Simulation summary

According to DFT-LDA, a sheet of Hf2S3Te (Pm) (1 layer) has a density of states within about 0.2 eV of the Fermi level of 0.117 states/eV per atom.
According to BEEF-vdW, a (100) film of YAu (about 11 Å thick, with Co for the outermost Au) has a density of states within about 0.2 eV of the Fermi level of 0.769 states/eV per atom, a spin polarisation near the Fermi level of -6.34 % and a largest spin moment on one atom of 1.173 μB.
At the HISS level, a 2D sheet of Zr2TiSnTe8 (No. 10) (2 layers) shows a density of states within about 0.2 eV of the Fermi level of 0.193 states/eV per atom.
According to DFT-LDA, TiVW (No. 129) has a density of states within about 0.2 eV of the Fermi level of 1.504 states/eV per atom.
At the HSE06 hybrid DFT level, the (110) surface of RuIr5 (P4/mmm) (7.6 Å film) shows a density of states within about 0.2 eV of the Fermi level of 1.018 states/eV per atom.
At the DFT (PBEsol) level, AuSb(1 1 0) (No. 225) (8.0 Å film) (remark: doubtful) shows a density of states within about 0.2 eV of the Fermi level of 0.523 states/eV per atom.
At the DFT (PBEsol) level, the (10-11) surface of BaCa2Mg2Sn2 (R-3m) (4.3 Å film) shows a density of states within about 0.2 eV of the Fermi level of 0.619 states/eV per atom.
According to r2SCAN meta-GGA, Mg2IrSi2(1 0 0) (No. 127) (15.5 Å film) has a density of states within about 0.2 eV of the Fermi level of 0.360 states/eV per atom.
According to r²SCAN+SOC, WMoPd4 (No. 123) has a density of states within about 0.2 eV of the Fermi level of 0.746 states/eV per atom.
At the DFT (PBEsol) level, CoNiZn2(1 1 0) (No. 225) (4.0 Å film) shows a density of states within about 0.2 eV of the Fermi level of 1.270 states/eV per atom, a spin polarisation near the Fermi level of -67.78 % and a largest spin moment on one atom of 1.027 μB.
At the DFT (PBEsol) level, MnAl5(10-10) (No. 182) (8.2 Å film) (remark: doubtful) shows a density of states within about 0.2 eV of the Fermi level of 0.623 states/eV per atom.
At the DFT-LDA level, TiNb2Mo3 (Cmm2) shows a density of states within about 0.2 eV of the Fermi level of 1.018 states/eV per atom.
At the DFT-LDA level, the (110) surface of ThNiSi (I41md) (4.3 Å film) shows a density of states within about 0.2 eV of the Fermi level of 0.728 states/eV per atom.
According to AM05, a thin film exposing the (001) face of CaNiIn2 (about 8 Å thick, with Al for the outermost In) (remark: doubtful) has a density of states within about 0.2 eV of the Fermi level of 0.566 states/eV per atom.
At the HISS level, a thin film exposing the (10-10) face of TaW6 (about 10 Å thick ({541} on the underlying cubic axes)) shows a density of states within about 0.2 eV of the Fermi level of 0.434 states/eV per atom.
At the WC level, Mg3HfPd4 (No. 123) shows a density of states within about 0.2 eV of the Fermi level of 0.505 states/eV per atom.